Simulation summary

LDA on r2SCAN+rVV10 geometries gives the 180° domain wall on (010) in polar orthorhombic (Pca21) HfO2 (wall preserving the tetragonal pattern but offsetting the polar layers by half a cell, Δa/a = -3% and Δb/b = 0% at right angles to the polar axis) (remark: not checked against measurements) a wall energy of 362.4 mJ/m² and a barrier for the whole wall to move one step (with oxygen staying in its cation tetrahedron) of 77.0 mJ/m².

r2SCAN+rVV10 gives the ligand transfer F* + SiCl2(CH3)2 → Cl* + SiFCl(CH3)2, which hands Cl to a top Al atom (originally bonded to 5 F) on surface site with coordination number 5 on α-AlF3(01-12) (A = 1.92 nm² per surface cell) (remark: this method missed its lab check on barriers; the ligand ends on another atom) an overall barrier (largest rise from any state to a later one, desorption included) of 1.08 eV.

B3LYP-D4/C-PCM gives the second transition state in the aqueous cleavage of the B-O bond of B(OH)2-OSi(OH)3 (a cluster model of borosilicate glass) by HF with H3O⁺ (3 further explicit waters, etchant at 1 mol/L, its parts already together, associative path; at this point: H transfer) a B-O distance (bond to the leaving group) of 1.459 Å and a magnitude of the imaginary frequency of 465 cm-1.

HSE06 on r2SCAN geometries gives an O atom (bonded to 2 In and 1 Ga; 3.58 Å from the defect) at an O vacancy holding one H (charge +1; as H on metal; the missing O was bonded to 2 In and 1 Ga; nearest metals In at 2.1 Å, In at 2.1 Å, Ga at 2.8 Å, Zn at 3.7 Å and Ga at 3.9 Å) in amorphous In-Ga-Zn oxide (In:Ga:Zn = 2:1:1) (remark: such values missed their lab check; a learned potential made the glass; includes a lasting rearrangement of the glass) a quadrupole coupling C_Q of ¹⁷O of 5.84 MHz.

harmonic transition-state theory on r2SCAN+rVV10//rev-vdW-DF2 predicts that decomposition of adsorbed Rh(PF3)4 to adsorbed Rh(PF3)3 and adsorbed PF3 on the Rh(111) surface (remark: the same calculation in rev-vdW-DF2 missed its lab check on barriers; the slab's lower magnetic state isn't used) has a log10 of the forward rate constant in s⁻¹ (200 °C) of 11.3, a log10 of the forward rate constant in s⁻¹ (300 °C) of 11.5 and a log10 of the forward rate constant in s⁻¹ (400 °C) of 11.7.

LAK on r2SCAN geometries predicts that an In atom (with a share of the trapped electrons; neighbours O at 2.13, 2.13 and 2.26 Å; nearest metal Zn at 2.71 Å; 2.75 Å from the defect) at interstitial H (charge -1; as a hydroxyl; nearest metals In at 2.5 Å, In at 2.6 Å, In at 2.8 Å, Zn at 2.8 Å and Ga at 3.0 Å) in amorphous In-Ga-Zn oxide (In:Ga:Zn = 1:1:2) (remark: such values missed their lab check, which had only other elements; a learned potential made the glass; metals trap two of the electrons, and in HSE06 such forms are almost never as stable as charge +1; includes a lasting rearrangement of the glass) has a quadrupole coupling C_Q of ¹¹⁵In of -420 MHz and a field-gradient asymmetry η of 0.53.

PBEsol predicts that β-WB (remark: not checked against measurements) has a ballistic conductance per area (across the (111) plane) of 1.08 ×10¹⁵ S/m² and a ballistic conductance per area (mean over all planes) of 1.08 ×10¹⁵ S/m².

r2SCAN+rVV10 predicts that an inhibitor layer of isopropanol (bound by iPrOH → C3H7O* + ½ H2) on Mo(110) (clean surface) (1.54 nm² supercell, coverage of 0.7 molecules/nm²) has a mean length of the O-Mo bonds to the surface of 2.18 Å, a mean Bader charge of a molecule's largest adsorbed fragment of -0.66 e and a change in the cell's dipole moment from the uninhibited surface (positive if its positive end points outward) of 0.46 e Å.

r2SCAN-D4//ωB97X-D3(BJ) predicts that the gas-phase dissociative ionization e⁻ + GeH(OH)3 → Ge(OH)3 + H⁺ + 2 e⁻ (remark: not checked against measurements) has a thermochemical threshold energy at 0 K of 16.93 eV.

r²SCAN predicts that zinc blende GaN doped with 8.33% B on the cation sites (zero stress, one Ga44B4N48 special quasirandom structure (SQS)) (remark: not checked against measurements) has an energy relative to the wurtzite phase of 11.3 meV per formula unit.

transition-state theory on optB88-vdW//r2SCAN+rVV10 predicts that tricarbonyl(trimethylenemethane)ruthenium adsorbed on a full inhibitor layer of thiophene (bound by thiophene → C4H3S* + ½ H2; 3.9 per nm²) on clean (100) surface of TiN (lateral cell area 1.78 nm², under 10 Pa of gas) (remark: not checked against measurements; with estimated vibrations) has a log10 of the equilibrium fractional coverage by the intact molecule, ignoring reactions (250 °C) of -6.8.

LAK on r2SCAN geometries predicts that an O atom (bonded to 1 In and 3 Zn at 1.94 to 2.12 Å) (the 2nd highest in coupling of 3 such) in amorphous oxide of In and Zn in the atomic ratio 1:2 (pristine, quenched model 1) (remark: such values missed their lab check; a learned potential made the glass; the sign means little, as η is near 1) has a quadrupole coupling C_Q of ¹⁷O of 1.68 MHz.

r2SCAN+rVV10 predicts that the polar Pca2₁ phase of ZrO2 with 3.12 cat.% Sc and 3.12 cat.% V (zero stress, one Zr30ScVO64 special quasirandom structure (SQS)) (remark: not checked against measurements) has a mean optical permittivity of 5.14.

r²SCAN gives interstitial H in amorphous In-Ga-Zn-O with an In:Ga:Zn atomic ratio of 5:1:6 (N = 162 atoms, sample 2, EF − E_CBM = 0, with respect to ½H2) (remark: a learned potential made the glass; not checked against measurements) a formation energy at the most stable site (charge +1) of -1.37 eV and a formation energy at the most stable site (charge -1, counting only the hydride at -1) of 0.62 eV.

rev-vdW-DF2 predicts that a 5-atom In cluster on bare MgO(100) (unreacted with the surface) (remark: the same calculation in r2SCAN+rVV10 missed its lab check) has an energy of the heaped or upright form less the flat-lying form of 0.10 eV.

HSE06 on r2SCAN+rVV10 geometries gives Pca21-phase HfO2 in which Zr fills adjacent cation planes normal to a in turn, on 25% of the cation sites (stress: 0, cell: Hf24Zr8O64, polarization switching: homogeneous, path: via tetragonal) a calculated band gap (at the transition state) of 6.1 eV.

r2SCAN on r2SCAN+rVV10 geometries predicts that a C atom (bonded to H and 2 C; one of 3 alike) of intact adsorbed pyridine on a-InGaZnO4 (6.9 OH/nm²) (adsorption density 0.86 nm⁻²) (remark: one small patch, and a learned potential made the glass; the surface is metastable, as it has a lower form; a bond of the surface opens) has a Bader charge of C (ground state) of 0.01 e, a Bader charge of C (with the core hole, counting its charge) of -1.20 e, an adsorbate's gain of Bader electrons with the core hole (which overstates the charge transfer) of 0.15 and a range of the initial-state C 1s shifts over the like atoms (highest less lowest) of 0.31 eV.

HSE06 gives interstitial C near the interface of SiO2 on the polar faces of 4H-SiC (0.9 Å into the amorphous SiO2 from interface 1, the Si face, (0001), of 4H-SiC against SiO2, bonded to 1 C + 1 O + 1 Si at charge +2, bonded to 1 C + 2 Si at charge -2) (remark: one site in one model) a net spin moment (charge state +1) of 1 μB, a length of the C atom's shortest bond, to C (charge state +1) of 1.32 Å, an intrinsic atomic orbital (IAO) charge of the C atom (charge state +1) of -0.28 e and a largest Hirshfeld spin of one atom, on C (charge state +1) of 0.64 μB.

PBEsol gives Ti-site co-substituted SrTiO3 perovskite (1 Sc + 1 Ta, 8-f.u. cell) (lowest-energy configuration found, zero stress, space group P1, pseudocubic axes a ≤ b ≤ c, single-domain response at 0 K and constant strain) (remark: the same calculation in r2SCAN+rVV10 missed its lab check; a very soft mode makes the permittivity uncertain along one axis; functionals give different space groups; the cell is polar, so this may be a frozen ferroelectric's response; omits the quantum motion that keeps real SrTiO3 non-polar) a mean static permittivity of 160, a static permittivity along a of 224, a static permittivity along b of 190 and a static permittivity along c of 67.3.

r²SCAN gives an O atom (bonded to 1 In, 2 Ga and 1 Zn; 2.32 Å from the defect) at interstitial H (charge -1; as H on metal; nearest metals Ga at 1.6 Å, In at 1.9 Å, Ga at 2.7 Å, Zn at 3.1 Å and Ga at 3.2 Å) in amorphous In-Ga-Zn oxide (In:Ga:Zn = 2:2:1) (remark: not checked against measurements; a learned potential made the glass; usually not the lowest form at this charge; without the cell's charged background, about 0.2 eV higher per unit of positive charge; with the core hole its sign may differ) an initial-state O 1s binding-energy shift (relative to its element's mean in the defect-free film) of -0.15 eV and an initial-state O 1s binding-energy shift (relative to the same atom without the defect) of -0.36 eV.

r2SCAN+rVV10 predicts that monoclinic (P21/c) Hf0.5Zr0.5O2 with Ca on 6.25% of the cation sites and Nb on 12.5% of the cation sites (stress-free, one quasi-random Hf13Zr13Nb4Ca2O64 cell) (remark: not checked against measurements) has a Hill bulk modulus of 173 GPa and a Hill shear modulus of 95 GPa.

HSE06 gives a near-interfacial V_Si center in a SiO2-on-Si(110) stack (1.0 Å into Si from interface 1, site bonded to 1 O and 3 Si) (remark: one site in one model) a net spin moment (charge state +2) of 0.00 μB and a shortest distance across the vacancy, O-Si (charge state +2) of 1.65 Å.

r2SCAN+rVV10 gives a regular Si-O bond near the interface of monoclinic HfO2(001) on amorphous SiO2 (0.6 Å into the amorphous SiO2 from interface 1, total charge 0, reaction: Si-O + H2 → Si-H + H-O) (remark: one path at one site in one model; the bonds that change differ from those named; may include a change elsewhere in the stack; more than one step, with one saddle converged; not checked against measurements) a forward barrier of 2.29 eV and a reverse barrier of 1.28 eV.

rev-vdW-DF2//r2SCAN+rVV10 predicts that the reaction O-H* + Ru(tmm)(CO)3 → O-Ru(CO)3(tmm·H)* (Ru(tmm)(CO)3 = tricarbonyl(trimethylenemethane)ruthenium) at a full inhibitor layer of (dimethylamino)trimethylsilane (bound by SiMe3(NMe2) + H* → SiC3H9* + C2H7N; 2.5 per nm²) on Ru(0001) surface covered by disordered RuO2 with 3.8 OH/nm² (Ru native-oxide model) (slab cell with a surface area of 1.57 nm²) (remark: not checked against measurements; a surface atom is drawn up, over an unknown barrier; its electronic state is in doubt; one patch of a glass that a learned potential made) has a reaction energy (from the separated reactants to the adsorbed products) of 0.98 eV.

r²SCAN gives Ni migration by the vacancy mechanism in RuAl (Pm-3m) (on Ru's site, paired with a vacancy of Ru) (remark: not checked against measurements) a solute-vacancy binding energy (positive if they attract) of 0.10 eV.

r2SCAN + Landauer transport gives the hcp Ru(0001)/CrB-type HfAl(001) interface (layers bottom-up, 8:3 surface cells, max. strain 2%, close-packed directions parallel) (remark: this method missed its lab check on sharp joins of pure metals; an idealized interface; it has moments that may be an artifact) a specific resistance of 2.66 fΩ m², a mean electron reflection probability (incident from the lower Ru) of 85.6 %, a mean electron reflection probability (incident from the upper HfAl) of 42.3 % and a Landauer conductance per area of 0.2403 ×10¹⁵ S/m².

HSE06 gives Pca2₁ Hf0.5Zr0.5O2 with 12.5% Sc on cation sites, compensated by vacancies on 3.12% of O sites (no applied stress, random alloy modelled by one Hf14Zr14Sc4O62 SQS, single-domain, axis convention: 1 the longest axis, 3 parallel to P on the fluorite-referenced branch) (remark: not checked against measurements) a piezoelectric constant d31 of 0.0 pm/V, a piezoelectric constant d32 of -3.0 pm/V, a piezoelectric constant d15 of -0.8 pm/V and a piezoelectric constant d24 of 8.6 pm/V.

HSE06 on HSE06+D3(BJ) geometries gives a Hf atom (bonded to 7 O at 2.09 to 2.32 Å; 5.5 Å into the amorphous HfO2 from the interface) in a stack of a-HfO2 on monolayer MoS2 (remark: one small model of the interface) an intrinsic-atomic-orbital (IAO) charge of Hf (ground state) of 1.56 e.

r2SCAN+rVV10 predicts that a vacuum-separated Hf0.5Zr0.5O2 (001) slab containing 6 cation planes and constructed from the tetragonal structure (space group P42/nmc) (Miller indices referred to a 3.6 × 3.6 × 5.2 Å cell, alternating Hf and Zr planes, 1 O each replaced by 2 F per surface per 26 Å² cell) (remark: not checked against measurements; the film left that phase as it relaxed, and what it became depends on the search) has a spacing between cation layers 1 and 2 (counted from the surface, mean of both faces) of 2.665 Å, a spacing between cation layers 2 and 3 (counted from the surface, mean of both faces) of 2.677 Å and a spacing between cation layers 3 and 4 (counted from the surface, mean of both faces) of 2.664 Å.

r2SCAN-D4/SMD//B3LYP-D4 with 12 explicit outer waters gives [SiF5(OH)]²⁻ + HF ⇌ [SiF6]²⁻ + H2O in water (remark: not checked against measurements, and ωB97M-V/SMD's mean absolute error on binding constants is 1.8 log units) a log10 of the equilibrium constant at 25 °C of 3.6.

harmonic transition-state theory on RPBE//rev-vdW-DF2 gives the reaction Rh(acac)3* → Rh(CH3C(O)CHC(CH2)O)(acac)2* + H* on Si-terminated MnP-type RhSi(011) (axes b < a < c) (acac: acetylacetonate) (remark: the barrier may be too low, as DFT didn't follow the whole path) a log10 of the backward rate constant in s⁻¹ (300 °C, per site at unit coverages) of -9.5 and a log10 of the reaction probability per collision from the gas (300 °C) of -25.2.

r²SCAN predicts that missing O atom with 2 F atoms added, near the boundary of amorphous HfO2 on amorphous InGa3Zn2O8 (z = 1.0 Å into amorphous HfO2, with z = 0 at interface 1) (remark: one site in one model; one charge is only metastable; the glass itself may hold the carrier; the same calculation in HSE06 missed its lab check) has a transition level above valence band of amorphous InGa3Zn2O8 (+2/0) of 0.12 eV and a transition level above valence band of amorphous InGa3Zn2O8 (+1/0) of -0.36 eV.